DFT results

Ca2PtAu (Amm2) by r²SCAN -> interband ε2 (3 eV) 11, interband ε2 (5 eV) 4.6
Zr₂InSb₃ (P-4m2) by r²SCAN -> volume 24.0 Å³/atom
KSr₃RhO₆ (R-3c) by r²SCAN -> distance to the next valence band of its spin 0.00 eV
Nb₂GeC MAX phase by r²SCAN -> nearest neighbours (Nb–C) 2.21 Å, nearest neighbours (Nb–Ge) 2.71 Å
K₂CrF₅ (Pnma) by r²SCAN+U -> theoretical least direct gap 4.02 eV
Ca₂PdCuSb₂ (P-6m2), Mössbauer signal from 121Sb nuclei by r²SCAN -> mean isomer shift against InSb 1.89 mm/s
AgNpI₆ (C2/m) by r²SCAN+rVV10 -> mean Bader charge (Ag) 0.44 e, mean Bader charge (Np) 1.88 e, mean Bader charge (I) -0.39 e
SrCu₄Zn₄ (I4/m) by r²SCAN -> absorption of a small sphere in water (400 to 700 nm) 30 μm²/μm³, absorption of a small sphere in water (700 to 1350 nm) 3.1 μm²/μm³
La₃Pd₅ (P-62m) by r²SCAN -> states at the Fermi level per eV per atom of its element (La 5d) 0.53, states at the Fermi level per eV per atom of its element (La 4f) 0.047, states at the Fermi level per eV per atom of its element (Pd 4d) 0.14
BaPb₅Te₆ (C2/m) by r²SCAN+rVV10 -> mean Bader basin volume (Ba) 28.4 Å³, mean Bader basin volume (Pb) 28.2 Å³, mean Bader basin volume (Te) 43.2 Å³
C₁₄H₉Cl₂NO₅ (P-1) by r²SCAN+rVV10 -> mean Bader basin volume (C) 9.7 Å³, mean Bader basin volume (H) 6.2 Å³, mean Bader basin volume (O) 15.8 Å³, mean Bader basin volume (N) 7.5 Å³, mean Bader basin volume (Cl) 28.8 Å³
RbAgZrSeS₂ (P2₁/m) by r²SCAN+rVV10 -> nearest neighbours (Ag–S) 2.49 Å, nearest neighbours (Zr–S) 2.60 Å, nearest neighbours (Zr–Se) 2.66 Å, nearest neighbours (Rb–S) 3.29 Å
Li2PbThBr8 (P-1) by r²SCAN + spin-orbit coupling -> valence spin splitting 0.00 meV, valence spin splitting coefficient α 0.00 eV Å, conduction spin splitting 0.00 meV, conduction spin splitting coefficient α 0.00 eV Å
TiNi₆Cu (P4/mmm) by r²SCAN -> colour CIELAB (L*) 85, colour CIELAB (a*) 1, colour CIELAB (b*) 1, colour CIELAB (C*) 1
BaAl₂O₄ (P2₁2₁2₁) by r²SCAN -> nearest neighbours (Al–O) 1.75 Å, nearest neighbours (Ba–O) 2.74 Å
Rb3Pm(BO3)2 (P-3m1) by r²SCAN -> energy of formation -2.62 eV/atom